| Compound | Symmetry | Case | Method | Shortest Cl–Al bond length, q = +1 [Å] | Shortest Cl–Al bond length, q = -1 [Å] |
|---|---|---|---|---|---|
| luzonite Ga0.75Al0.25As | P-43m, cubic | Cl in an interstitial position, atomically ordered alloy | HSE06 hybrid DFT | 2.20 | 2.27 |